Au6Zn5Sn (space group P2/m), 119Sn Mössbauer spectrum / DFT (r2SCAN) / Sn Mössbauer isomer shift with respect to CaSnO₃ or SnO₂: 2.09 mm/s / electric quadrupole splitting at the tin nucleus: 0.58 mm/s / principal EFG component Vzz at the Sn site: -6.80 ×10²¹ V/m² / Sn quadrupolar asymmetry parameter ηQ: 0.40
orthorhombic LaRuC₂ (space group Amm2) / DFT (r2SCAN) / mean Bader charge on lanthanum atoms: 1.70 e / mean Bader charge on ruthenium atoms: 0.00 e / mean Bader charge on carbon atoms: -0.85 e
hexagonal Zr₄AuC₂S (space group P6̄m2) / DFT (r2SCAN) / D(EF) with spin-orbit interaction: 0.58 per eV per atom
monoclinic La₈Al₂Si (space group C2/m) / DFT (r2SCAN) / principal EFG component Vzz at the Al site: -1.29 ×10²¹ V/m² / Al quadrupolar asymmetry parameter ηQ: 0.28 / Al NQCC (absolute value): 4.57 MHz / highest NQR transition frequency for Al: 1.35 MHz / principal EFG component Vzz at the Si site: 1.26 ×10²¹ V/m² / Si quadrupolar asymmetry parameter ηQ: 0.20
hexagonal ScCo₃Si₂ (space group P6/mmm) / DFT (r2SCAN) / Sc-3d N(EF) per eV per Sc atom: 0.24 / Co-3d N(EF) per eV per Co atom: 0.55 / Si-3p N(EF) per eV per Si atom: 0.18
monoclinic C₁₃H₁₀N₂O₄ (space group Pc) / r2SCAN+rVV10 / formation energy from the elements: -0.19 eV/atom
rhombohedral Ti₄N₃ (space group R3̄m) / DFT (r2SCAN) / bandwidth of hyperbolic dispersion: 0.00 eV / mean imaginary dielectric constant ε₂ due to interband transitions at wavelengths of 800 to 2500 nm: 47
orthorhombic Ba₆AgZn₅ (space group Cmmm) / DFT (r2SCAN) / Ba-5d N(EF) per eV per Ba atom: 0.99 / Ag-4d N(EF) per eV per Ag atom: 0.036 / Zn-3d N(EF) per eV per Zn atom: 0.006
tetragonal Co₂NiCu (space group P4mm) / DFT (r2SCAN) / principal EFG component Vzz at the Ni site: -0.77 ×10²¹ V/m² / Ni quadrupolar asymmetry parameter ηQ: 0.00 / Ni NQCC (absolute value): 3.03 MHz / highest NQR transition frequency for Ni: 1.52 MHz / principal EFG component Vzz at the Cu site: 0.04 ×10²¹ V/m² / Cu quadrupolar asymmetry parameter ηQ: 0.00
monoclinic CuTiTeO₆ (space group C2/c) / r2SCAN+U / formation energy from the elements: -1.72 eV/atom
triclinic CsHg₂MnCl₈ (space group P1̄) / r2SCAN+U+rVV10 shifted to the HSE06 gap / static refractive index n(0): 1.90 / ion-clamped dielectric constant: 3.62 / refractive index at 589 nm: 1.99 / long-wavelength birefringence: 0.291 / double refraction for 589 nm light: 0.357 / E_onset (direct absorption, α = 1/μm): 2.68 eV
tetragonal Nb₂AuSn (space group I4/mmm) / DFT (r2SCAN) / absorption cross section per particle volume (C_abs/V) for a small sphere immersed in water, 400 to 700 nm: 13 μm²/μm³ / absorption cross section per particle volume (C_abs/V) for a small sphere immersed in water, 700 to 1350 nm: 4.9 μm²/μm³
Y3SbSe2 (space group Immm) / r2SCAN+rVV10 / mean Bader charge on yttrium atoms: 1.71 e / mean Bader charge on antimony atoms: -1.89 e / mean Bader charge on selenium atoms: -1.62 e
monoclinic Na₃InCr₂Se₆ (space group C2/m) / r2SCAN with spin–orbit coupling / magneto-crystalline anisotropy energy density K_MCA: 0.0060 MJ/m³ / magnetic anisotropy energy (MAE): 0.0049 meV per magnetic atom / spin contribution to the magnetization: 0.27 T
orthorhombic Ba₂AuBi₃ (space group Pmm2) / r2SCAN+rVV10 / elastic constant C11: 42.8 GPa / elastic constant C12: 21.5 GPa / elastic constant C13: 16.1 GPa / elastic constant C22: 72.0 GPa / elastic constant C23: 52.5 GPa / elastic constant C33: 72.2 GPa
tetragonal ordered TiTa₀.₅Nb₀.₅ (space group P4/mmm) / DFT (r2SCAN) / density of states at the Fermi energy: 1.18 per eV per atom
hexagonal Zr₃NiRhPtAl₃ (space group P6̄) / DFT (r2SCAN) / mean imaginary dielectric constant ε₂ due to interband transitions at wavelengths of 800 to 2500 nm: 30
monoclinic La₃RhC₄ (space group C2/m) / DFT (r2SCAN) / volume: 17.9 Å³ per atom
monoclinic Tl₂PaBr₄F₂ (space group C2/m) / r2SCAN+rVV10 / calculated electronic band gap: 1.13 eV
C9H11ClFNPd (space group P-1) / r2SCAN+rVV10 / effective mass of electrons: 14.00 m_0
LaRu2 (space group P63/mmc) / DFT (r2SCAN) / bandwidth of hyperbolic dispersion: 0.00 eV / mean imaginary dielectric constant ε₂ due to interband transitions at wavelengths of 800 to 2500 nm: 63
triclinic C₁₅H₁₂BrNO₂S (space group P1̄) / hybrid DFT (HSE06) / calculated electronic band gap: 2.96 eV
tetragonal BiU₃N₄ (space group P4/mmm) / DFT (r2SCAN) / calculated Eg^SOC: 0.00 eV
rhombohedral CrTi₃Sn₂(PO₄)₆ (space group R3) / r2SCAN+U / mass per unit volume: 3.54 g/cm³